Simulation summary

At the GGA-PBEsol level, Cu at the Σ5 (310)[001] symmetric tilt grain boundary in bcc Ta (one solute atom per 1.04 nm²) (remark: the same calculation in r2SCAN missed its lab check) shows a min E_seg vs. substitutional solute in bulk Ta (E_seg < 0: segregation favored) of -0.83 eV.